Relaxed structures from a DFT study of interstitial Cu at the Te core of the Frank partial of interstitial type in CdTe (F-43m)

They can include metastable forms and reference structures, such as a clean host or a free molecule. Learned potentials proposed many of the starting structures, and made any amorphous part.

The defect in the dipole's cell (Cd312CuTe312, charge +1), relaxed in r2SCAN:
625
Lattice="24.1519 -24.6526 0.0031 23.9229 24.6526 -0.1369 0 0 18.5481" pbc="T T T"
Cd 41.622 2.313 -0.115
Te 25.332 3.313 -0.058
Te 33.556 3.348 -0.089
Cd 28.047 4.238 -0.062
Cd 35.882 5.053 -0.107
Te 19.878 7.149 -0.059
Te 28.054 7.092 -0.091
Cd 22.6 8.016 -0.075
Te 22.678 10.867 -0.089
Cd 25.371 11.793 -0.106
Cd 17.41 12.178 -0.066
Te 17.382 15.01 -0.085
Te 28.058 18.461 -0.132
Cd 25.428 -22.222 0.025
Cd 27.93 -18.432 0
Te 27.931 -15.615 -0.018
Cd 30.633 -14.795 0.006
Te 30.634 -11.971 -0.027
Cd 33.403 -11.377 -0.044
Cd 25.311 -10.848 -0.031
Te 9.508 -9.466 0.001
Te 33.357 -8.517 -0.042
Cd 12.044 -8.115 0
Te 25.347 -8.006 -0.04
Cd 36.132 -7.978 -0.03
Cd 28.053 -7.115 -0.039
Te 12.202 -5.282 0.024
Cd 6.749 -5.119 0.001
Te 36.076 -5.09 -0.002
Te 28.121 -4.26 -0.042
Cd 14.591 -3.57 -0.001
Cd 30.86 -3.438 -0.033
Cd 22.642 -3.305 -0.048
Te 6.685 -2.304 -0.001
Cd 4.035 -1.387 -0.002
Te 30.938 -0.542 -0.041
Cd 16.977 0.36 0.018
Cd 33.644 0.43 0.021
Cd 25.373 0.461 -0.041
Te 3.9 1.427 0.03
Te 17.036 3.356 0.017
Cd 19.76 4.269 -0.033
Te 9.045 5.247 -0.037
Te 11.859 8.535 0.004
Cd 14.692 8.762 -0.012
Te 14.633 11.635 -0.038
Cd 11.799 5.783 0.377
Cd 37.714 1.993 1.28
Te 43.104 -2.35 2.144
Cd 40.49 -1.387 2.057
Te 8.066 1.575 2.076
Cd 39.982 5.802 2.15
Cd 34.574 8.68 2.134
Cd 15.967 -7.571 2.236
Te 40.231 -5.816 2.213
Cd 42.983 -5.157 2.191
Te 16.055 -4.718 2.172
Cd 8.013 -1.213 2.207
Te 18.593 -0.492 2.237
Cd 21.275 0.49 2.244
Te 40.372 1.405 2.205
Cd 5.371 2.4 2.231
Cd 45.492 2.393 2.16
Cd 32.142 4.29 2.245
Te 37.399 4.593 2.218
Te 23.981 7.086 2.241
Te 32.117 7.185 2.2
Cd 26.681 8.021 2.23
Te 26.732 10.868 2.212
Te 34.697 11.524 2.164
Cd 21.379 11.87 2.233
Cd 29.396 11.885 2.198
Te 21.408 14.707 2.216
Te 29.44 14.735 2.189
Cd 24.099 15.604 2.2
Cd 32.023 15.933 2.19
Cd 16.076 16.016 2.231
Te 24.093 18.436 2.186
Cd 26.744 19.422 2.186
Cd 24.093 23.24 2.174
Te 24.209 -23.243 2.339
Te 21.381 -19.443 2.297
Cd 24.011 -18.424 2.303
Te 16.014 -16.039 2.297
Te 31.938 -15.795 2.306
Te 23.962 -15.597 2.296
Cd 18.612 -14.87 2.29
Cd 26.626 -14.645 2.3
Te 34.686 -12.373 2.302
Te 18.65 -12.038 2.281
Cd 13.298 -11.764 2.295
Te 26.631 -11.813 2.29
Cd 29.338 -10.964 2.291
Cd 21.27 -10.911 2.284
Te 37.417 -9.046 2.296
Te 13.443 -8.929 2.305
Te 21.315 -8.064 2.277
Te 29.355 -8.123 2.283
Cd 32.102 -7.396 2.271
Cd 23.989 -7.073 2.279
Te 8.155 -5.894 2.323
Cd 10.735 -4.708 2.346
Te 32.122 -4.525 2.289
Te 24.04 -4.222 2.268
Cd 34.906 -3.906 2.348
Cd 18.583 -3.373 2.277
Cd 26.749 -3.314 2.278
Te 2.805 -2.395 2.327
Te 34.818 -0.953 2.347
Te 26.809 -0.459 2.267
Cd 29.545 0.429 2.292
Te 21.197 3.348 2.274
Te 29.46 3.294 2.251
Te 12.899 4.12 2.293
Cd 23.926 4.236 2.261
Cd 15.669 4.594 2.271
Te 5.071 5.213 2.292
Cd 7.748 6.035 2.341
Te 15.859 7.52 2.283
Cd 18.603 8.232 2.262
Te 18.65 11.091 2.255
Cd 13.335 12.735 2.277
Cd 13.282 -0.419 2.368
Cd 10.551 9.447 2.363
Te 10.746 -1.882 2.503
Cd 37.063 0.011 3.845
Te 39.002 -2.055 4.359
Cd 38.891 -4.849 4.518
Cd 44.352 -1.417 4.488
Te 14.977 -1.236 4.509
Te 11.859 1.157 4.463
Te 44.259 1.391 4.478
Cd 9.251 2.285 4.537
Te 41.386 5.087 4.478
Te 28.064 7.091 4.545
Te 35.958 7.946 4.475
Cd 30.736 8.112 4.523
Cd 38.492 9.296 4.479
Te 22.693 10.874 4.547
Te 30.77 10.979 4.515
Cd 25.383 11.806 4.531
Cd 33.313 12.292 4.5
Te 25.427 14.649 4.517
Cd 28.086 15.649 4.506
Cd 20.111 15.705 4.531
Te 20.111 18.527 4.515
Te 28.091 18.489 4.494
Cd 22.796 19.415 4.504
Te 22.826 22.243 4.487
Cd 25.578 -22.237 4.597
Te 25.31 -19.414 4.61
Cd 20.077 -18.505 4.618
Cd 27.953 -18.453 4.612
Te 20 -15.694 4.612
Te 27.936 -15.63 4.609
Cd 30.636 -14.801 4.611
Cd 22.635 -14.644 4.611
Te 14.694 -12.52 4.62
Te 30.635 -11.975 4.606
Te 22.632 -11.812 4.607
Cd 33.389 -11.322 4.61
Cd 17.251 -11.226 4.602
Cd 25.305 -10.845 4.605
Te 9.509 -9.52 4.636
Te 33.354 -8.475 4.602
Te 17.343 -8.379 4.582
Cd 12.056 -8.216 4.649
Te 25.345 -8.003 4.601
Cd 36.13 -7.941 4.621
Cd 19.935 -7.167 4.596
Cd 28.052 -7.113 4.604
Cd 6.767 -5.035 4.622
Te 19.983 -4.304 4.583
Te 28.113 -4.26 4.603
Cd 14.739 -4.096 4.569
Cd 30.851 -3.431 4.612
Cd 22.658 -3.3 4.586
Te 6.776 -2.207 4.568
Cd 4.088 -1.366 4.619
Te 30.902 -0.54 4.647
Te 22.674 -0.444 4.566
Cd 17.292 0.502 4.576
Cd 25.388 0.462 4.575
Te 4.086 1.456 4.582
Cd 41.615 2.289 4.577
Te 25.343 3.314 4.574
Te 33.56 3.321 4.559
Te 17.02 3.403 4.585
Cd 28.055 4.236 4.567
Cd 19.757 4.281 4.582
Te 9.119 5.088 4.601
Cd 35.836 5.104 4.554
Cd 11.981 5.431 4.623
Te 19.897 7.158 4.574
Cd 22.616 8.023 4.562
Te 11.857 8.293 4.607
Cd 14.65 8.743 4.588
Te 14.605 11.614 4.589
Cd 17.381 12.175 4.569
Te 17.363 15.013 4.559
Te 12.182 -5.385 4.67
Te 36.065 -5.051 4.69
Cd 33.634 0.353 4.706
Cu 10.838 -1.26 4.917
Cd 37.664 1.982 5.532
Cd 13.152 -0.45 6.508
Cd 40.429 -1.323 6.655
Cd 42.958 -5.148 6.827
Te 43.033 -2.335 6.795
Te 40.211 1.433 6.832
Cd 45.546 2.397 6.763
Te 37.384 4.47 6.815
Cd 39.919 5.785 6.77
Te 32.112 7.187 6.846
Cd 34.58 8.668 6.827
Te 34.698 11.511 6.83
Cd 29.398 11.893 6.831
Te 21.411 14.703 6.844
Te 29.446 14.745 6.824
Cd 24.102 15.604 6.834
Cd 32.027 15.954 6.8
Te 24.103 18.437 6.817
Cd 26.755 19.422 6.806
Cd 24.121 23.237 6.785
Te 24.254 -23.245 6.884
Te 21.394 -19.44 6.929
Cd 24.02 -18.418 6.918
Te 15.992 -16.054 6.941
Te 31.944 -15.808 6.909
Te 23.968 -15.591 6.924
Cd 18.593 -14.885 6.927
Cd 26.632 -14.632 6.915
Te 34.691 -12.396 6.908
Te 18.637 -12.049 6.927
Te 26.644 -11.8 6.92
Cd 21.257 -10.92 6.926
Cd 29.35 -10.935 6.916
Te 37.423 -9.064 6.919
Te 21.302 -8.071 6.921
Te 29.39 -8.092 6.919
Cd 15.99 -7.619 6.946
Cd 32.141 -7.335 6.925
Cd 23.975 -7.08 6.917
Te 8.165 -5.868 6.928
Te 40.199 -5.775 6.865
Te 16.105 -4.765 6.935
Te 32.192 -4.454 6.927
Te 24.022 -4.229 6.914
Cd 18.622 -3.379 6.905
Cd 26.729 -3.324 6.916
Te 2.835 -2.395 6.927
Cd 7.99 -1.242 6.9
Te 18.644 -0.492 6.896
Te 26.745 -0.468 6.919
Cd 29.455 0.435 6.923
Cd 21.325 0.494 6.902
Cd 5.332 2.405 6.937
Te 29.444 3.298 6.894
Te 21.208 3.351 6.888
Te 12.903 4.051 6.915
Cd 23.937 4.24 6.89
Cd 32.13 4.294 6.854
Cd 15.659 4.583 6.877
Te 5.08 5.218 6.926
Cd 7.767 6.021 6.875
Te 23.985 7.089 6.882
Te 15.856 7.507 6.893
Cd 26.685 8.024 6.861
Cd 18.601 8.224 6.885
Cd 10.562 9.419 6.869
Te 26.735 10.872 6.85
Te 18.648 11.084 6.879
Cd 21.378 11.866 6.861
Cd 13.339 12.718 6.911
Cd 16.072 16.051 6.874
Cd 13.306 -11.794 6.959
Te 13.456 -8.957 6.973
Cd 10.729 -4.63 6.952
Cd 34.951 -3.659 6.997
Te 8.032 1.553 6.997
Te 35.126 -0.71 7.084
Te 10.729 -1.833 7.357
Te 14.704 -0.921 8.865
Cd 11.871 5.68 8.899
Te 39.053 -1.995 9.074
Cd 44.371 -1.408 9.088
Cd 33.457 0.388 9.125
Te 44.264 1.401 9.069
Cd 41.626 2.344 9.064
Cd 35.861 4.961 9.146
Te 41.372 5.121 9.097
Te 35.988 7.84 9.126
Cd 38.491 9.265 9.142
Cd 33.293 12.344 9.13
Cd 28.078 15.634 9.144
Te 20.125 18.523 9.129
Te 28.073 18.472 9.129
Cd 22.807 19.423 9.13
Te 22.848 22.254 9.102
Cd 25.451 -22.229 9.213
Te 25.291 -19.405 9.239
Cd 20.078 -18.499 9.242
Cd 27.929 -18.43 9.221
Te 19.995 -15.689 9.248
Te 27.932 -15.614 9.231
Cd 30.635 -14.796 9.202
Cd 22.634 -14.651 9.24
Te 30.637 -11.972 9.228
Te 22.629 -11.818 9.242
Cd 33.405 -11.373 9.238
Cd 25.302 -10.853 9.235
Te 33.362 -8.511 9.233
Te 25.335 -8.012 9.236
Cd 36.137 -7.974 9.236
Cd 19.941 -7.164 9.247
Cd 28.041 -7.127 9.232
Te 36.07 -5.077 9.25
Cd 38.881 -4.813 9.2
Te 19.974 -4.3 9.243
Te 28.094 -4.273 9.238
Cd 14.636 -3.83 9.156
Cd 30.832 -3.464 9.231
Cd 22.652 -3.306 9.24
Te 6.738 -2.281 9.21
Cd 17.232 0.481 9.174
Cd 25.361 0.465 9.245
Te 3.93 1.423 9.182
Te 25.326 3.315 9.221
Te 33.507 3.319 9.2
Te 17.062 3.394 9.168
Cd 28.04 4.242 9.207
Cd 19.806 4.284 9.206
Te 28.053 7.095 9.186
Te 19.883 7.157 9.211
Cd 22.608 8.022 9.2
Cd 30.722 8.119 9.158
Te 11.864 8.454 9.214
Cd 14.688 8.741 9.193
Te 22.682 10.871 9.184
Te 30.767 10.99 9.151
Te 14.627 11.615 9.226
Cd 25.375 11.797 9.169
Cd 17.4 12.176 9.194
Te 25.418 14.64 9.154
Te 17.376 15.011 9.18
Cd 20.124 15.701 9.162
Te 14.694 -12.544 9.289
Cd 17.256 -11.26 9.266
Te 9.501 -9.471 9.264
Te 17.364 -8.411 9.275
Cd 12.051 -8.161 9.276
Te 12.174 -5.319 9.284
Cd 6.763 -5.105 9.254
Cd 4.068 -1.394 9.261
Te 30.805 -0.569 9.266
Te 22.649 -0.449 9.25
Te 9.08 5.228 9.252
Cd 9.15 2.47 9.442
Cd 36.923 -0.21 9.602
Te 11.793 2.025 10.976
Cd 13.431 -0.429 11.259
Te 43.142 -2.377 11.43
Cd 40.538 -1.42 11.398
Te 40.489 1.373 11.446
Cd 45.497 2.393 11.39
Te 12.982 4.516 11.387
Cd 39.965 5.747 11.446
Cd 34.566 8.698 11.402
Te 34.694 11.543 11.44
Te 24.097 18.43 11.449
Cd 26.752 19.413 11.45
Cd 24.117 23.235 11.423
Te 24.209 -23.247 11.532
Cd 26.623 -14.645 11.549
Cd 29.336 -10.971 11.547
Cd 15.946 -7.509 11.549
Te 40.236 -5.815 11.481
Cd 42.999 -5.186 11.465
Te 16.001 -4.646 11.507
Cd 18.568 -3.376 11.547
Cd 7.981 -1.332 11.534
Te 18.502 -0.487 11.547
Cd 5.033 2.445 11.543
Te 21.173 3.339 11.546
Te 29.436 3.308 11.536
Cd 23.911 4.228 11.539
Cd 32.116 4.311 11.516
Cd 15.926 4.534 11.519
Te 37.384 4.499 11.478
Cd 7.697 6.126 11.539
Te 23.97 7.079 11.521
Te 32.107 7.202 11.48
Te 15.804 7.46 11.54
Cd 26.672 8.021 11.505
Cd 18.574 8.198 11.528
Te 26.732 10.87 11.488
Te 18.625 11.057 11.518
Cd 21.358 11.848 11.502
Cd 29.395 11.899 11.469
Cd 13.334 12.705 11.542
Te 21.4 14.688 11.483
Te 29.454 14.752 11.46
Cd 24.091 15.595 11.471
Cd 16.075 16.011 11.498
Cd 32.034 15.977 11.451
Te 21.379 -19.446 11.558
Te 29.182 -19.4 11.554
Cd 24.006 -18.424 11.557
Te 16.01 -16.084 11.594
Te 31.914 -15.733 11.551
Te 23.96 -15.599 11.557
Cd 18.601 -14.89 11.577
Te 34.693 -12.434 11.559
Te 18.648 -12.054 11.591
Te 26.629 -11.815 11.553
Cd 13.289 -11.725 11.589
Cd 21.266 -10.922 11.566
Te 37.421 -9.077 11.552
Te 13.425 -8.883 11.618
Te 21.308 -8.073 11.569
Te 29.354 -8.13 11.55
Cd 32.103 -7.417 11.551
Cd 23.982 -7.084 11.561
Te 8.187 -5.842 11.576
Cd 10.755 -4.577 11.604
Te 32.113 -4.541 11.558
Te 24.023 -4.232 11.562
Cd 34.898 -3.964 11.604
Cd 26.731 -3.327 11.561
Te 2.833 -2.402 11.581
Te 10.797 -1.723 11.616
Te 34.787 -0.989 11.619
Te 26.745 -0.47 11.571
Cd 21.214 0.476 11.551
Cd 29.453 0.452 11.588
Te 7.664 1.449 11.56
Cd 10.555 9.369 11.582
Cd 37.708 1.733 11.766
Te 39.031 -2.091 13.69
Cd 36.818 -0.321 13.653
Te 44.331 1.386 13.749
Te 22.874 22.234 13.749
Cd 38.909 -4.896 13.809
Cd 14.641 -3.791 13.84
Cd 44.408 -1.42 13.752
Te 14.51 -0.944 13.784
Cd 41.685 2.247 13.847
Te 33.575 3.38 13.824
Te 41.396 5.042 13.758
Cd 35.901 5.175 13.797
Te 28.051 7.095 13.823
Cd 22.591 8.009 13.837
Te 35.954 8 13.754
Cd 30.719 8.128 13.797
Cd 38.502 9.326 13.76
Te 22.675 10.86 13.82
Te 30.768 10.997 13.788
Cd 25.368 11.794 13.805
Cd 17.363 12.139 13.836
Cd 33.301 12.342 13.761
Te 25.416 14.637 13.789
Te 17.358 14.977 13.818
Cd 28.078 15.629 13.78
Cd 20.106 15.678 13.804
Te 20.126 18.501 13.786
Te 28.077 18.468 13.767
Cd 22.809 19.403 13.773
Cd 25.391 -22.234 13.876
Te 25.275 -19.408 13.881
Cd 20.08 -18.522 13.887
Cd 27.913 -18.43 13.882
Te 20.01 -15.713 13.885
Te 27.913 -15.613 13.878
Cd 30.605 -14.778 13.872
Cd 22.644 -14.656 13.882
Te 14.699 -12.491 13.901
Te 30.629 -11.958 13.873
Te 22.639 -11.824 13.881
Cd 33.4 -11.37 13.871
Cd 17.247 -11.174 13.891
Cd 25.312 -10.857 13.878
Te 9.507 -9.465 13.906
Te 33.356 -8.515 13.872
Te 17.316 -8.323 13.892
Cd 12.02 -8.069 13.929
Te 25.347 -8.016 13.875
Cd 36.137 -8.014 13.887
Cd 19.923 -7.151 13.878
Cd 28.052 -7.128 13.876
Cd 6.766 -5.106 13.905
Te 36.088 -5.124 13.919
Te 19.942 -4.288 13.875
Te 28.108 -4.272 13.877
Cd 30.847 -3.467 13.884
Cd 22.626 -3.305 13.873
Te 6.773 -2.283 13.89
Cd 4.101 -1.392 13.898
Te 30.849 -0.563 13.897
Te 22.608 -0.448 13.875
Cd 17.076 0.393 13.886
Cd 25.331 0.458 13.882
Cd 33.483 0.479 13.908
Te 3.868 1.422 13.88
Cd 8.802 2.322 13.939
Te 25.317 3.31 13.859
Te 17.002 3.357 13.895
Cd 28.03 4.241 13.854
Cd 19.763 4.261 13.872
Te 8.893 5.136 13.878
Cd 11.689 5.356 13.895
Te 19.861 7.139 13.851
Te 11.822 8.233 13.874
Cd 14.619 8.697 13.867
Te 14.586 11.565 13.862
Te 12.121 -5.225 13.974
Te 11.595 1.888 14.085
Cd 11.488 -0.979 14.233
Cd 37.816 2.007 14.796
Cd 40.482 -1.419 16.016
Cd 39.935 5.775 16.043
Te 40.231 -5.827 16.131
Cd 42.984 -5.169 16.102
Te 43.102 -2.357 16.056
Te 35.04 -0.841 16.137
Te 40.281 1.371 16.106
Cd 45.536 2.401 16.081
Cd 32.132 4.308 16.137
Te 37.392 4.468 16.08
Te 32.108 7.202 16.115
Cd 26.669 8.02 16.14
Cd 34.546 8.729 16.084
Te 26.73 10.868 16.123
Te 34.689 11.568 16.089
Cd 21.364 11.85 16.139
Cd 29.394 11.896 16.108
Te 21.403 14.689 16.122
Te 29.45 14.749 16.1
Cd 24.093 15.594 16.108
Cd 16.08 16.004 16.142
Cd 32.032 15.969 16.092
Te 24.1 18.428 16.094
Cd 26.755 19.408 16.089
Cd 24.128 23.235 16.067
Te 24.234 -23.248 16.232
Te 21.391 -19.442 16.209
Te 29.181 -19.392 16.211
Cd 24.015 -18.415 16.207
Te 16.01 -16.064 16.204
Te 31.908 -15.72 16.198
Te 23.971 -15.591 16.205
Cd 18.608 -14.887 16.196
Cd 26.634 -14.636 16.21
Te 34.693 -12.428 16.181
Te 18.653 -12.052 16.186
Te 26.643 -11.805 16.2
Cd 13.293 -11.716 16.214
Cd 29.35 -10.951 16.201
Cd 21.269 -10.917 16.197
Te 37.425 -9.085 16.203
Te 13.437 -8.876 16.224
Te 21.31 -8.069 16.188
Te 29.382 -8.107 16.194
Cd 15.934 -7.442 16.214
Cd 32.133 -7.373 16.192
Cd 23.982 -7.081 16.189
Te 8.179 -5.852 16.231
Te 15.958 -4.585 16.223
Te 32.176 -4.49 16.198
Te 24.025 -4.23 16.183
Cd 34.957 -3.833 16.227
Cd 18.541 -3.365 16.19
Cd 26.733 -3.323 16.194
Te 2.837 -2.408 16.208
Cd 8.049 -1.399 16.242
Te 18.475 -0.483 16.218
Te 26.766 -0.467 16.188
Cd 29.482 0.442 16.223
Cd 21.183 0.469 16.189
Cd 5.022 2.455 16.225
Te 21.17 3.335 16.189
Te 29.451 3.303 16.165
Cd 23.905 4.225 16.178
Cd 7.697 6.142 16.213
Te 23.968 7.077 16.154
Te 15.817 7.492 16.194
Cd 18.586 8.21 16.176
Cd 10.548 9.376 16.161
Te 18.631 11.067 16.156
Cd 13.337 12.7 16.191
Cd 10.691 -4.466 16.318
Te 7.616 1.401 16.25
Cd 15.877 4.56 16.267
Te 12.95 4.654 16.449
Te 10.76 -1.682 16.766
Te 11.986 2.087 16.975
Cd 37.031 0.038 18.142
Cd 9.318 2.496 18.174
Te 39.004 -2.062 18.313
Cd 44.388 -1.416 18.378
Te 14.395 -0.749 18.394
Te 44.265 1.394 18.374
Te 41.379 5.098 18.366
Te 35.981 7.909 18.36
Cd 30.722 8.118 18.437
Cd 38.501 9.296 18.385
Te 30.769 10.989 18.425
Cd 33.292 12.35 18.411
Te 25.411 14.634 18.429
Cd 28.072 15.626 18.418
Cd 20.128 15.705 18.442
Te 20.129 18.524 18.419
Cd 22.81 19.421 18.411
Te 22.862 22.25 18.386
Te 25.287 -19.399 18.53
Cd 20.079 -18.506 18.526
Te 20.004 -15.695 18.52
Cd 22.641 -14.65 18.523
Te 14.696 -12.518 18.519
Te 22.638 -11.817 18.516
Cd 17.257 -11.233 18.501
Te 17.36 -8.386 18.473
Cd 19.941 -7.15 18.507
Cd 38.903 -4.861 18.45
Te 19.965 -4.29 18.494
Te 22.655 -0.448 18.477
